DFT results

formula & symmetry & case & expt. & theory & remark & result \\
\hline
U2O4BrCl & - & 2D sheet & - & DFT (PBEsol) & - & net spin moment 0.25 μB/atom \\
monoclinic AgAuLa6 & C2/m & Cu_{Ag} defect, 1 in 4 & - & DFT (PBEsol) & - & energy of substitution 0.24 eV \\
CrB-type NbB & Cmcm & Pd_{Nb} defect, 1 in 14 & - & HISS+SOC & - & mean density of states in a window of roughly ±0.4 eV centred on E_F 0.228 states/eV per atom \\
tetragonal Sn4PbS5 & I4 & neutral V_{S} defect (next to 1 Pb and 5 Sn), 30-atom cell, from the pure elements & - & optB88-vdW & doubtful: it includes the strain energy of another functional's geometry & formation enthalpy 2.52 eV \\
monoclinic VTiO4 & P21/m & - & - & HISS & - & theoretical electronic band gap 4.02 eV \\
zircon VDyO4(110) slab & - & 7.6 Å film & - & DFT (PBEsol) & - & electron affinity 5.76 eV \\
GeS2 & I-42d & Ir substituting for Ge, 1 in 10 & undoped GeS2 (amorphous): optical gap 3.07 eV & DD-RSH-CAM & doubtful: the run may have ended in a false, metastable or unconverged electronic or spin state & theoretical largest spacing between adjacent energy levels near the Fermi level 0.843 eV; theoretical energy gap between occupied and unoccupied states 0.000 eV \\
hexagonal AlAu & P63/mcm & - & AlAu (phase not stated): band gap 0 eV (metallic, no gap) & HSE06 hybrid DFT & - & theoretical electronic band gap 0.00 eV \\
Ga4P3As & Cc & Te substituting for P (site 1 of 3), 1 in 12 & GaP0.75As0.25 (alloy, F-43m): band gap 2.12 eV (300 K, indirect, single-crystal epitaxial film, optical measurement) & HSE06 hybrid DFT & doubtful: differences from other cells or methods may come from unequal k-meshes, smearings or other settings & theoretical largest spacing between adjacent energy levels near the Fermi level 1.577 eV \\
orthorhombic ZnSr2PAs(100) slab & Cmc21 & 8.4 Å film & - & DFT (PBEsol) & - & γ_surf 0.92 J/m^2 \\
trigonal Au2NiSb6(11-20) slab & P-31m & 13.6 Å film & - & optB88-vdW & - & mean density of states in a window of roughly ±0.2 eV centred on E_F 0.483 states/eV per atom \\
cubic RuNb15 & Pm-3m & neutral V_{Nb} defect (site 1 of 4), 32-atom cell & - & HSE06 hybrid DFT & - & mean density of states in a window of roughly ±0.4 eV centred on E_F 1.004 states/eV per atom \\
hexagonal Cu2Nb(10-11) slab & P6/mmm & 10.5 Å film & - & HSE06 hybrid DFT & doubtful: it includes the strain energy of another functional's geometry & γ_surf 2.07 J/m^2 \\
monoclinic Al7GaP3As5 & Pm & Ge_{Al} defect (site 6 of 7), 1 in 14 & - & r2SCAN meta-GGA & - & energy of substitution 2.23 eV \\
kingstonite (Rh3S4) & C2/m & neutral S vacancy (site 1 of 4), 42-atom cell & - & HSE06 hybrid DFT & - & mean density of states in a window of roughly ±0.4 eV centred on E_F 0.195 states/eV per atom \\
hexagonal WCoP2 & P63/mmc & - & - & DFT (PBEsol) & doubtful & mean density of states in a window of roughly ±0.2 eV centred on E_F 0.424 states/eV per atom \\
orthorhombic RuCo3Eu2Si4 & C222 & - & - & DFT (PBEsol) & - & avg. distance from Co to its 4 NNs 2.271 Å \\
monoclinic In3Al2Cu3Ni2 & Cm & - & - & DFT-LDA & - & theoretical electronic band gap 0.00 eV \\
tetragonal Au4Ti(100) slab & I4/m & 6.5 Å film & - & HSE06 hybrid DFT & doubtful: it includes the strain energy of another functional's geometry & γ_surf 1.68 J/m^2 \\
MoW2S4Te2 & - & neutral Mo_{Te} defect (next to 1 Mo and 2 W) in a sheet, 27-atom cell & - & HSE06 hybrid DFT & - & theoretical largest spacing between adjacent energy levels near the Fermi level 1.404 eV; theoretical energy gap between occupied and unoccupied states 1.404 eV; net spin magnetisation per cell 2 μB; maximum site-projected spin moment 1.987 μB \\
In4GaP4As & Imm2 & (100) surface, 8.2 Å film & - & r2SCAN+D3(BJ) & - & electron affinity 3.88 eV \\
TaMoSe3Te & Pmm2 & neutral Mo-on-Ta antisite (next to 6 Se), 24-atom cell, from the pure elements & - & rVV10 & doubtful: the cell's symmetry or starting geometry may have kept it from a lower structure & formation enthalpy 0.48 eV \\
Co6Mg3Al2Si & Immm & - & - & DFT (PBEsol) & - & mean density of states in a window of roughly ±0.4 eV centred on E_F 0.678 states/eV per atom; Hill-averaged shear modulus G_H 105.0 GPa; Hill-averaged Young's modulus 258.1 GPa; highest Gamma-point phonon wavenumber of the calculated cell 398.4 cm⁻¹; energy of mixing ΔE_mix (reference states: Co2MgSi and Co2MgAl, both in space group Fm-3m) -20.00 meV/atom; VRH Poisson's ratio 0.228 \\
Sr3MoO6 & R-3 & La substituting for Sr, 1 in 12 & - & DD-RSH-CAM & - & theoretical energy gap between occupied and unoccupied states 3.231 eV; net spin magnetisation per cell 1 μB; maximum site-projected spin moment 0.616 μB \\
ZrLiSe2 & - & slab cut parallel to the (11-20) plane, about 11 Å thick & - & MGGAC & - & E_vac − E_F 4.26 eV \\
MnRuNiGa & F-43m & (110) surface, 8.3 Å film & - & DFT (PBEsol) & - & γ_surf 2.10 J/m^2 \\
hexagonal YLaO3 & P-6m2 & - & - & PBE0 & - & atomic volume 20.5 Å³/atom \\
CdBr2 & - & Tl_{Cd} defect in a sheet, 1 in 12 & - & DFT-LDA & doubtful: the moment doesn't fit the electron count, so bands are partly filled on this k-mesh & theoretical largest spacing between adjacent energy levels near the Fermi level 1.807 eV; theoretical energy gap between occupied and unoccupied states 0.078 eV \\
cubic BaKSb & F-43m & - & - & r2SCAN meta-GGA & - & a-axis lattice constant 8.247 Å \\
Ni5Ge & C2/m & (100) surface, 7.4 Å film & - & PBEsol+DMFT & - & largest paramagnetic-state d-shell local moment at long times 0.302 μB; highest instantaneous on-site magnetic moment of the d electrons 1.020 μB; quasiparticle mass enhancement 2.057 \\
orthorhombic Ir5CrMo2 & Amm2 & neutral Cr_{Mo} defect (next to 2 Cr, 8 Ir and 2 Mo), 32-atom cell & - & r2SCAN meta-GGA & - & mean outward relaxation of the nearest neighbours around the defect -0.029 Å; largest displacement of a host atom 0.038 Å \\
tetragonal PtRh2Ir & P4/mmm & - & - & r2SCAN+rVV10 & - & mean density of states in a window of roughly ±0.4 eV centred on E_F 1.139 states/eV per atom \\